Computed values

compound, space group, system, method, remark, result, measured
Co2AuSn4, R-3m, "Cu substituting for Co, 1 in 8", GGA-PBEsol, -, mean density of states in a window of roughly ±0.4 eV centred on EF 0.529 states/eV per atom, -
Sc4SbTe3, Pmm2, -, AM05, -, mean density of states in a window of roughly ±0.4 eV centred on EF 0.660 states/eV per atom, -
Cr-Sn compound CrSn2, Fddd, -, GGA-PBEsol, not the ground state, mean density of states in a window of roughly ±0.4 eV centred on EF 0.868 states/eV per atom; spin polarization ratio near the Fermi energy 30.31 %; maximum spin magnetic moment on a single atom 2.694 μB, -
Hf3Cr2FeAu3Si6, F222, -, r²SCAN, -, formation energy -0.24 eV atom⁻¹, -
Ba-Ga compound BaGa4, I4/mmm, -, GGA-PBEsol, -, mean density of states in a window of roughly ±0.2 eV centred on EF 0.269 states/eV per atom, -
Fe2Zr3Si4 (iron zirconium silicide), C2/m, "(010)-oriented surface, 3.9 Å film", HISS, doubtful: it includes the strain energy of another functional's geometry, specific surface energy 2.32 J/m², -
Nb2MoCrN4 (niobium molybdenum chromium nitride), Pm, "neutral V_N (next to 3 Mo and 3 Nb), 32-atom cell", PBEsol+DMFT, -, maximum dynamically screened moment of a d shell in the paramagnetic state 2.435 μB; largest instantaneous d-electron local moment 2.805 μB, -
Ni-Cu compound NiCu5, P-3m1, "(11-20)-oriented surface, 3.8 Å film", MEAM (force field), -, specific surface energy 1.48 J/m², -
chalcopyrite CdSnAs2, -, -, r2SCANh, doubtful, theoretical widest band gap in the vicinity of the Fermi level 0.320 eV; theoretical ε(lowest unoccupied) − ε(highest occupied) 0.320 eV, "band gap = 0.26 eV (chalcopyrite, 0 K)"
Tl2MnSnBr6 (thallium manganese tin bromide), R-3, -, DD-r2SCANH, -, theoretical bandgap energy 3.15 eV, -
NiNbP2 (nickel niobium phosphide), P63/mmc, -, r²SCAN, -, lattice parameter a 3.374 Å; unit-cell edge length c 11.38 Å, -
Ta-W compound Ta4W, -, "slab cut parallel to the (100) plane, about 7 Å thick ({210} on the underlying cubic axes), with Nb for the outermost Ta", GGA-PBEsol, -, E_vac − EF 4.00 eV, -